a-La0.86Al0.14O1.5 by r2SCAN with HSE06's shift (remark: a learned potential made the glass) → calculated Tauc gap 4.98 eV, refractive index at 633 nm 2.048
a-Al0.76Si0.24O0.68N0.63 by r2SCAN with HSE06's shift (remark: a learned potential made the glass) → calculated Tauc gap 4.68 eV, refractive index at 633 nm 1.861